Computed values

We ran HSE06 ΔSCF on r2SCAN geometries on a Ga atom (with a share of the trapped electrons; neighbours O at 1.88, 1.98 and 2.01 Å; nearest metal In at 2.75 Å; 2.5 Å from the defect) at interstitial H (charge -1; as a hydroxyl; nearest metals Ga at 2.5 Å, Ga at 2.7 Å, In at 2.8 Å, In at 3.0 Å and Ga at 3.2 Å) in amorphous phase of In-Ga-Zn-O with 2:3:1 cation stoichiometry (remark: not checked against measurements; a learned potential made the glass; it may ionize in a larger cell; metals trap two of the electrons, and in HSE06 such forms are almost never as stable as charge +1; without the cell's charged background, about 0.2 eV higher per unit of positive charge) and found that its Ga 2p core-level shift (CLS) from the mean Ga binding energy in the pristine film is -0.74 eV.

When the V_Si–O complex in cubic trinickel silicide [Pm-3m] is calculated with r²SCAN (remark: not checked against measurements), the base-10 logarithm of the number of vacancies per host atom needed to bind half of the oxygen atoms at 100 °C is -20.7, the base-10 logarithm of the number of vacancies per host atom needed to bind half of the oxygen atoms at 400 °C is -12.0 and the base-10 logarithm of the number of vacancies per host atom needed to bind half of the oxygen atoms at 800 °C is -7.9.

When polar Pca2₁ HfO2 containing Ni on 3.12% of cation sites together with compensating O-site vacancies on 1.56% of O sites (stress-free, one quasi-random Hf31NiO63 cell) is calculated with r2SCAN+rVV10, the volume per cation is 33.12 Å^3, the mean polar shift of the anions from ideal fluorite positions is 0.270 angstrom and the net spin magnetic moment of the simulation cell, parallel initial spins is 2 μ_B.

We ran r2SCAN+rVV10 on a shorted capacitor of wurtzite AlN (0001) between MoO2-ended SrMoO3(001) electrodes (8 cation planes thick, cubic perovskite SrMoO3 strained to fit the film, single domain) (remark: not checked against measurements; an electrode reconstructed; an interface reacted; sensitive to spin) and found that its out-of-plane E-field in the film (negative if depolarizing) is -7.7 MV/cm.

We ran LDA on perovskite SrTiO3 with 3 Zr for Ti in 8 formula units (one quasi-random cell, stress-free, space group P1, pseudocubic axes a ≤ b ≤ c) (remark: the same calculation in PBEsol on the r2SCAN+rVV10 structure missed its lab check) and found that its ε∞,aa is 5.45, its electronic dielectric constant ε∞ along b is 5.47 and its c-axis electronic dielectric constant is 5.49.

When the etch reaction SrF2(s) + H(Me2amd)(g) → SrF(Me2amd)(g) + HF(g) (Me2amd = N,N'-dimethylacetamidinate) of bulk crystalline SrF2 [Fm-3m] is calculated with rev-vdW-DF2//r2SCAN+rVV10 (remark: only r2SCAN+rVV10 has a lab check's verdict), the energy change of the overall reaction per etched atom is 4.61 eV.

When oxygen vacancy near the a-Al2O3/a-InGa3Zn2O8 interface (4.9 Å into the amorphous InGa3Zn2O8 from interface 1, at a site bonded to 1 Ga + 1 In + 1 Zn) is calculated with HISS (remark: one site in one model; a metastable level in HSE06; the glass itself may hold the carrier; the same calculation in HSE06 missed its lab check), the Fermi level above the amorphous InGa3Zn2O8 VBM at which charge states +1 and 0 have equal formation energy is 3.31 eV.

We ran PBEsol on the band of the bend of SiH bonded to three Si (2 modes per cell) at the reacting site after the step GeH4(g) → GeH3* + H* (at the two atoms of one dimer (bare Si and bare Si)) on clean Si(001)-2×1 (2.4 nm² cell) (remark: not checked against measurements; the product may have lower forms; rough, from few k-points) and found that its per-cell infrared absorption intensity summed over x and y in the surface plane is 500 km/mol.